The reaction Cl* + H* → HCl(g) (recombinative desorption) at neighbouring atoms of two dimers in one row (Ge-Cl and Ge-H) on otherwise H-covered Si(001)-2×1, with its top layer of Ge (2.36 nm² cell) was studied in HSE06-D3(BJ)//r2SCAN+rVV10 (remark: not checked against measurements), where its reaction energy (to the separated products) equals 2.44 eV.
the dissociation of adsorbed Al(CH₃CH(CH₂)CH₃)3Br into adsorbed Al(CH₃CH(CH₂)CH₃)3 and Br on Al-terminated Al₃Ti(110) was studied in rev-vdW-DF2 (remark: this method puts whole depositions too far uphill), where its reaction energy (each species adsorbed separately) equals 0.00 eV.
Within RPBE//r2SCAN+rVV10, the etch step (*Si)2SiCl2 → the surface without it + SiCl2(g) (SiCl2 leaving; once the site has reacted with 1 HCl) on Si(111), with one Cl on each top Si atom (1.15 nm² cell) (remark: not checked against measurements; includes the strain of a crowded layer) is found to have a reaction energy (to the adsorbed products, before desorption) of 0.42 eV.
Within r2SCAN+rVV10//rev-vdW-DF2, the reaction BO* → B* + O* on Ni/Si-terminated NiSi(111) (remark: not checked against measurements) is found to have a reaction energy (each species adsorbed separately) of -0.05 eV.
Within RPBE//rev-vdW-DF2, the reaction Ru(Me-amd)2* → Ru(Me-amd)* + Me-amd* on Ru/Si-terminated CsCl-type RuSi(110) (Me-amd: N,N'-dimethylacetamidinate) (remark: this method puts whole depositions too far uphill) is found to have a reaction energy (each species adsorbed separately) of -0.02 eV.
the surface dissociation step CH₃CN* + * → CH₃C* + N* on Al/Ni-terminated NiAl(110) was studied in rev-vdW-DF2 (remark: not checked against measurements), where its reaction energy (each species adsorbed separately) equals 0.23 eV.
the reaction TaCp2* → Ta(cyclo[CCHCHCHCH])(Cp)* + H* on Si-terminated TaSi2(10-12) was studied in optB88-vdW//rev-vdW-DF2 (remark: this method puts whole depositions too far uphill), where its reaction energy (each species adsorbed separately) equals -0.87 eV.
PFO* → PF* + O* on Ru(0001) was studied in RPBE//rev-vdW-DF2 (remark: not checked against measurements), where its reaction energy (each species adsorbed separately) equals -0.51 eV.
Within r2SCAN+rVV10//rev-vdW-DF2, the reaction MoO2Br2* + SiH3* → MoO2Br* + SiH3Br* on Si-terminated tetragonal MoSi2(112) (remark: this method puts whole depositions too far uphill; the surface itself rearranges) is found to have a reaction energy (each species adsorbed separately) of 0.04 eV.
the surface reaction cyclo[CH(SiI)CHCHCHCH]* → (C5H5)* + SiI* over the Si-terminated (111) plane of CoSi₂ was studied in rev-vdW-DF2 (remark: not checked against measurements), where its reaction energy (each species adsorbed separately) equals -0.01 eV.
The reaction O-H* + O-ZnEt* → (O)2Zn* + C2H6 (later ligand exchange; following O-H* + ZnEt2 → O-ZnEt* + C2H6; the grafted Zn is bonded to two O of the surface) on amorphous InGaZnO₄ with a surface OH concentration of 6.9 per nm² (surface cell area 1.16 nm²) was studied in RPBE//r2SCAN+rVV10 (remark: not checked against measurements; may be largely strain; one patch of a glass that a learned potential made), where its reaction energy (to the separated products) equals 0.76 eV, its reaction energy (to the adsorbed products, before desorption) equals 0.80 eV and its desorption energy of the gaseous product equals -0.04 eV.
Within RPBE//rev-vdW-DF2, the reaction CF* → C* + F* on Ir(111) (remark: not checked against measurements) is found to have a reaction energy (each species adsorbed separately) of 0.67 eV.
Within optB88-vdW//rev-vdW-DF2, WHBr* → WBr* + H* on W(110) (remark: this method puts whole depositions too far uphill) is found to have a reaction energy (each species adsorbed separately) of 0.20 eV.
The reaction MoCl5 → MoCl4* + Cl* at a full inhibitor layer of acetylacetone (enol) (bound by Hacac + OH* → C5H7O2* + H2O; 3.1 per nm²), less one molecule per cell, on OH-terminated amorphous Ta₂O₅ (4.7 OH nm⁻²) (1.27 nm² surface unit cell) was studied in rev-vdW-DF2//r2SCAN+rVV10 (remark: not checked against measurements; a product has no bond to the surface, and might desorb; one patch of a glass that a learned potential made; other bonds change too; the reference layer relaxed to a lower form; the slab has a lower form), where its reaction energy (from the separated reactants to the adsorbed products) equals -1.85 eV.
Within r2SCAN+rVV10//rev-vdW-DF2, dissociation of adsorbed SiH₂OC(CH₃)(CHC(CH₃)(O)) into acac* and SiH₂* on Ni(111) (acac: acetylacetonate) (remark: not checked against measurements) is found to have a reaction energy (each species adsorbed separately) of 0.15 eV.
Within r2SCAN+rVV10, the reaction Hf(MeCp)2Me(OMe) → C14H19HfO* + H* (by C-H scission; Hf(MeCp)2Me(OMe) = methoxo(methyl)bis(methylcyclopentadienyl)hafnium) on pristine Cu(111) (1.48 nm² surface unit cell) (remark: not checked against measurements) is found to have a reaction energy (from the separated reactants to the adsorbed products, with the surface annealed) of -1.23 eV.
Within optB88-vdW//rev-vdW-DF2, Ti(NH)_ad → TiN_ad + H_ad on the (100) facet of TiN terminated by both N and Ti (remark: this method puts whole depositions too far uphill) is found to have a reaction energy (each species adsorbed separately) of 0.50 eV.
The reaction O-H* + SiH4 → O-SiH3* + H2 on OH-terminated amorphous Al₂O₃ (7.2 OH nm⁻²) (1.11 nm² surface unit cell) was studied in HSE06-D3(BJ)//r2SCAN+rVV10 (remark: not checked against measurements; one patch of a glass that a learned potential made; other bonds change too; the slab has a lower form), where its reaction energy (from the separated reactants to the adsorbed products) equals -0.75 eV, its reaction energy (from the separated reactants to the separated products) equals -0.61 eV and its desorption energy of the gaseous product equals 0.14 eV.
the reaction Ir(CH2CHCH2)2(CH2CHCH)* → Ir(CH2CHCH2)2* + CH2CHCH* on Si-terminated IrSi(011) (axes b < a < c) was studied in rev-vdW-DF2 (remark: this method puts whole depositions too far uphill), where its reaction energy (each species adsorbed separately) equals -0.68 eV.
the reaction Ti(C₂H₅)(CH₃)Cl₂(a) → Ti(C₂H₄)(CH₃)Cl₂(a) + H(a) on Al-terminated γ-TiAl(110) was studied in rev-vdW-DF2 (remark: this method puts whole depositions too far uphill), where its reaction energy (each species adsorbed separately) equals 0.07 eV.
Within r2SCAN+rVV10//rev-vdW-DF2, the reaction SiCl3CH3* → SiCl2CH3* + Cl* on Si-terminated PtSi(011) (axes b < a < c) (remark: not checked against measurements) is found to have a reaction energy (each species adsorbed separately) of -1.64 eV.
The reaction Al-N + H2 → Al-H + H-N of one molecule with one Al-N bond in amorphous-phase AlN (lowest among the bonds of this kind examined) was studied in rev-vdW-DF2 on r2SCAN+rVV10 geometries (remark: the same calculation in r2SCAN+rVV10 missed its lab check on reaction energies; a learned potential made the glass; the search is unsure in glasses with a metal; the attacked bond doesn't fully break), where its reaction energy (from the free gas and the empty glass, negative if favourable) equals -0.77 eV.
Within HSE06-D3(BJ)//r2SCAN+rVV10, the reaction O-H* + MoO2Cl2 → O-MoO2Cl* + HCl at a full inhibitor layer of aniline (bound by aniline + OH* → C6H6N* + H2O; 2.7 per nm²), less one molecule per cell, on amorphous MoO₃ with an OH density of 4.1 nm⁻², as a model of native Mo oxide (1.46 nm² surface unit cell) (remark: not checked against measurements; a structure isn't fully relaxed; one patch of a glass that a learned potential made) is found to have a reaction energy (from the separated reactants to the adsorbed products) of -0.59 eV.
Within RPBE//r2SCAN+rVV10, the reaction SiH2* → Si* + H2(g) (elimination from an adsorbed fragment; the group's H leaves with one of its own H atoms) bridging the two atoms of one dimer (Ge and Ge) on otherwise bare Ge(001)-(2×1) (surface cell area 2.56 nm²) (remark: not checked against measurements) is found to have a reaction energy (to the separated products) of 0.96 eV, a reaction energy (to the adsorbed products, before desorption) of 0.99 eV and a desorption energy of the gaseous product of -0.03 eV.
F transfer to the surface (TiF₃* → TiF₂* + F*) on the Si-terminated C54-TiSi₂(111) slab with a preadsorbed Si adlayer of 8.8 atoms nm⁻² (1.36 nm² surface supercell) was studied in RPBE//rev-vdW-DF2 (remark: this method puts whole depositions too far uphill), where its reaction energy (each species adsorbed separately) equals 0.02 eV.
The reaction C3H7Cl2Si* + H2O → C3H8Cl2OSi + H* at a full inhibitor layer of trichloro(propyl)silane (bound by Si(nPr)Cl3 + H* → SiC3H7Cl2* + HCl; 2.6 per nm²) on a-Si₃N₄ with 4.3 NH₂/nm² and 4.3 NH/nm² (1.16 nm² surface unit cell) was studied in optB88-vdW//r2SCAN+rVV10 (remark: r2SCAN+rVV10 missed its lab check on layers' densities and losses; its edge-sharing tetrahedra may be unusually reactive; one patch of a glass that a learned potential made; the slab has a lower form), where its reaction energy (from the separated reactants to the adsorbed products) equals -0.63 eV, its reaction energy (from the separated reactants to the separated products) equals 0.39 eV and its desorption energy of the gaseous product equals 1.02 eV.
The reaction H2 → H* + H* on amorphous WO₃ with 4.1 OH/nm² (model of the native oxide on W) (1.46 nm² surface unit cell) was studied in ωB97M-V//r2SCAN+rVV10 (remark: not checked against measurements; one patch of a glass that a learned potential made), where its reaction energy (from the separated reactants to the adsorbed products) equals 0.79 eV.
Within optB88-vdW//rev-vdW-DF2, the reaction SiClI2* → SiI2* + Cl* on Si-terminated ZrSi2(021) (axes c < a < b) (remark: not checked against measurements) is found to have a reaction energy (each species adsorbed separately) of -0.67 eV.
The reaction C5H13O2Si* + H* → C3H8 + C2H6O2Si* at a full inhibitor layer of trimethoxy(propyl)silane (bound by Si(nPr)(OMe)3 + H* → SiC5H13O2* + CH4O; 2.8 per nm²) on OH-terminated amorphous SiO₂ (4.1 OH nm⁻²) (1.45 nm² surface unit cell) was studied in HSE06-D3(BJ)//r2SCAN+rVV10 (remark: r2SCAN+rVV10 missed its lab check on layers' densities and losses; one patch of a glass that a learned potential made; the slab has a lower form), where its reaction energy (to the adsorbed products) equals -0.84 eV, its reaction energy (to the separated products) equals -0.66 eV and its desorption energy of the gaseous product equals 0.18 eV.
the reaction Mo(Cp)* → Mo(cyclo[CCHCHCHCH])* + H* on Si-terminated Mo3Si(110) was studied in r2SCAN+rVV10//rev-vdW-DF2 (remark: this method puts whole depositions too far uphill), where its reaction energy (each species adsorbed separately) equals 0.53 eV.
Within rev-vdW-DF2, the reaction Rh(MeCp)* + H* → Rh* + MeCpH* on Rh(111) (MeCpH: 1-methylcyclopentadiene) (remark: this method puts whole depositions too far uphill) is found to have a reaction energy (each species adsorbed separately) of 0.74 eV.
The reaction Si-CH3 + H2S → Si-SH + CH4 of one molecule with one Si-CH3 bond in amorphous organosilicate dielectric (SiCOH) averaging 0.67 methyl groups per silicon atom (simulated as Si₂₇C₁₈O₄₅H₅₄) (one representative site, d(Si–C) = 1.84 Å, attacked Si bound to 3 O + 1 C, leaving C to 3 H + 1 Si, ∠Si–C–X = 111°, 111°, 111°) was studied in rev-vdW-DF2 on r2SCAN+rVV10 geometries (remark: the same calculation in r2SCAN+rVV10 missed its lab check on reaction energies; the glass is a bond-switching model), where its reaction energy (from the free gas and the empty glass, with the by-product removed to the gas, negative if favourable) equals -0.60 eV.